First-principles data

Cu in #225, freestanding 1.86 nm (111) film, thickness: 9 atomic layers, adsorbate: F (ordered, top side only), coverage: 9 atoms/nm²
functional: r2SCAN
DOS at E_F per conductor atom: 0.292 states/(eV atom)

wurtzite AlN co-doped with Zn (4.17% of cation sites) and Sn (4.17% of cation sites), zero external stress, random alloy modelled by one Al44Zn2Sn2N48 SQS
functional: r2SCAN+rVV10
effective coordination number of N: 3.9
mean bond distance of N to its bonded neighbours: 1.899 Å